| Crystal | Space group | System | Functional | Remark | Result |
|---|---|---|---|---|---|
| ditungsten trinitride (W2N3) | Cm | P_i defect | r²SCAN | - | volume that one added P atom takes up 14.0 Å³; change of the cell's net moment with one P atom added 1.37 μB |
| MoW | Fd-3m | P_i defect | r²SCAN | - | volume that one added P atom takes up 20.3 Å³; change of the cell's net moment with one P atom added 0.00 μB |
| Hf3GaC | Cmcm | interstitial P | r²SCAN | with one C atom pushed out of its site | volume that one added P atom takes up 17.7 Å³ |
| Ba2CaO3 | P-3m1 | interstitial P | r²SCAN | - | volume that one added P atom takes up 51.3 Å³; change of the cell's net moment with one P atom added 0.00 μB |